Computed values

We ran r²SCAN+D3(BJ) on ZrTiPd2Cu2Al2 (P-4m2, No. 115) and found that its density of states within about 0.4 eV of the Fermi level is 0.428 states/eV per atom.

We ran r²SCAN+rVV10 on Fe substituting for Mn in MnGaAl (Amm2) (1 in 12) and found that its density of states within about 0.4 eV of the Fermi level is 0.414 states/eV per atom, its spin polarisation near the Fermi level is -14.29 %, its net spin moment of the cell is 23.3 μB and its largest spin moment on one atom is 2.622 μB.

When Cr4SnSe8 (R-3m, No. 166) is calculated with DFT (r2SCAN), the density of states within about 0.4 eV of the Fermi level is 0.391 states/eV per atom, the spin polarisation near the Fermi level is 58.70 % and the largest spin moment on one atom is 3.044 μB.

When a bismuth-on-gallium substitution in D03 Fe3Ga (Fm-3m, No. 225) (substitution level 1/8) is calculated with DFT (PBEsol), the density of states within about 0.4 eV of the Fermi level is 0.939 states/eV per atom, the spin polarisation near the Fermi level is -25.80 %, the net spin moment of the cell is 46.59 μB and the largest spin moment on one atom is 2.486 μB.

When a neutral oxygen-site vacancy (next to 1 Cr and 3 Fe) in Fe2CrO5 (C2/c, No. 15) (simulation box of 48 atoms) is calculated with DFT (r2SCAN), the density of states within about 0.4 eV of the Fermi level is 0.382 states/eV per atom, the spin polarisation near the Fermi level is 2.84 %, the net spin moment of the cell is 0.828 μB and the largest spin moment on one atom is 3.490 μB.

We ran r²SCAN+rVV10 on V5S4 (I4/m) and found that its density of states within about 0.4 eV of the Fermi level is 0.593 states/eV per atom.

When an iron-on-niobium substitution (site 2 of 2) in HfNb2Si2C5 (Cm, No. 8) (substitution level 1/6) is calculated with SCAN+rVV10, the density of states within about 0.4 eV of the Fermi level is 0.261 states/eV per atom, the spin polarisation near the Fermi level is -13.96 %, the net spin moment of the cell is 4.141 μB and the largest spin moment on one atom is 3.172 μB.

We ran vdW-DF3-opt1 on Ti5Ir3 (P63/mcm, No. 193) and found that its density of states within about 0.4 eV of the Fermi level is 1.077 states/eV per atom.

When a neutral rhodium-on-germanium antisite defect (5-fold site) in La2Rh4AlGe3 (P-4m2, No. 115) (simulation box of 30 atoms) is calculated with hybrid DFT (HSE06), the density of states within about 0.4 eV of the Fermi level is 0.455 states/eV per atom.

When TaMo3Se6Te2 (Cm) is calculated with HISS, the density of states within about 0.4 eV of the Fermi level is 0.268 states/eV per atom.

We ran DFT (PBEsol) on a neutral nitrogen-site vacancy in Sc4Ga2CN (P-3m1, No. 164) (simulation box of 32 atoms) and found that its density of states within about 0.4 eV of the Fermi level is 0.598 states/eV per atom.

When TaW5Au2 (P-4m2, No. 115) is calculated with DFT (r2SCAN), the density of states within about 0.4 eV of the Fermi level is 0.778 states/eV per atom.

We ran hybrid DFT (HSE06) on CaPt4Ge2 (P42/mnm) and found that its density of states within about 0.4 eV of the Fermi level is 0.333 states/eV per atom.

When Fe8MnSi15 (I4mm) is calculated with TPSS, the density of states within about 0.4 eV of the Fermi level is 0.351 states/eV per atom, the spin polarisation near the Fermi level is 14.11 % and the largest spin moment on one atom is 3.245 μB.

When a neutral nitrogen-site vacancy in MgZr3N (Pm-3m, No. 221) (simulation box of 35 atoms) is calculated with r²SCAN+rVV10+SOC, the density of states within about 0.4 eV of the Fermi level is 0.610 states/eV per atom.

When a tin-on-zirconium substitution in zirconium disilicide (C2/c, No. 15) (substitution level 1/10) is calculated with DFT (PBEsol), the density of states within about 0.4 eV of the Fermi level is 0.259 states/eV per atom.

We ran hybrid DFT (HSE06) on a neutral Ta vacancy (site 2 of 3) in TiTa5C3 (R3) (36-atom cell) and found that its density of states within about 0.4 eV of the Fermi level is 0.347 states/eV per atom.

We ran DFT (r2SCAN) on a neutral manganese-on-nickel antisite defect (site 2 of 3) in MnFe5Pd3Ni3 (Cm, No. 8) (simulation box of 36 atoms) and found that its density of states within about 0.4 eV of the Fermi level is 0.620 states/eV per atom, its spin polarisation near the Fermi level is -58.09 % and its largest spin moment on one atom is 3.894 μB.

We ran r²SCAN+SOC on a bismuth-on-niobium substitution in NbPd2 (Immm, No. 71) (substitution level 1/9) and found that its density of states within about 0.4 eV of the Fermi level is 0.651 states/eV per atom.

When a neutral B interstitial in Ag9Cu (Pmmm) (40-atom cell) is calculated with DFT-LDA, the density of states within about 0.4 eV of the Fermi level is 0.272 states/eV per atom.

When ditantalum nitride (P-31m, No. 162) is calculated with SG4, the density of states within about 0.4 eV of the Fermi level is 0.373 states/eV per atom.

We ran r²SCAN+SOC on a neutral ruthenium-on-yttrium antisite defect (next to 6 Rh and 2 Ru) in Y6RuRh5 (Cmmm, No. 65) (simulation box of 36 atoms) and found that its density of states within about 0.4 eV of the Fermi level is 0.551 states/eV per atom.

When a hafnium-on-titanium substitution in TiTaCr4 (F-43m, No. 216) (substitution level 1/4) is calculated with hybrid DFT (HSE06), the density of states within about 0.4 eV of the Fermi level is 0.402 states/eV per atom.

When a neutral tungsten-on-niobium antisite defect (site 2 of 2) in Zr2Nb2WC5 (Cm, No. 8) (simulation box of 30 atoms) is calculated with rSCAN, the density of states within about 0.4 eV of the Fermi level is 0.295 states/eV per atom.

When a neutral palladium-site vacancy in Pd2NiZn (P4/mmm, No. 123) (simulation box of 32 atoms) is calculated with DFT (r2SCAN), the density of states within about 0.4 eV of the Fermi level is 0.656 states/eV per atom, the spin polarisation near the Fermi level is -59.36 %, the net spin moment of the cell is 6.718 μB and the largest spin moment on one atom is 0.839 μB.

We ran BEEF-vdW on Hf2Ti2Cr3N7 (R3m, No. 160) and found that its density of states within about 0.4 eV of the Fermi level is 0.310 states/eV per atom, its spin polarisation near the Fermi level is -32.84 % and its largest spin moment on one atom is 2.226 μB.

When TiAlN2 (I-42d, No. 122) is calculated with OFR2, the density of states within about 0.4 eV of the Fermi level is 0.519 states/eV per atom.

When zirconium monosulfide (P4/nmm, No. 129) is calculated with SCAN+rVV10, the density of states within about 0.4 eV of the Fermi level is 0.590 states/eV per atom.

We ran hybrid DFT (HSE06) on Nb4AgAu11 (Cm, No. 8) (dopants far apart) and found that its density of states within about 0.4 eV of the Fermi level is 0.462 states/eV per atom.

We ran DFT (PBEsol) on a neutral oxygen-site vacancy (site 5 of 8) in MgV4O8 (Pm, No. 6) (simulation box of 26 atoms) and found that its density of states within about 0.4 eV of the Fermi level is 0.546 states/eV per atom, its spin polarisation near the Fermi level is 71.31 %, its net spin moment of the cell is 11.5 μB and its largest spin moment on one atom is 1.460 μB.

We ran TM on NiAl6 (R-3, No. 148) and found that its density of states within about 0.4 eV of the Fermi level is 0.393 states/eV per atom.

When a neutral yttrium-on-aluminum antisite defect in Y3Zn9Al2 (C2/m, No. 12) (simulation box of 28 atoms) is calculated with DFT (PBEsol), the density of states within about 0.4 eV of the Fermi level is 0.476 states/eV per atom.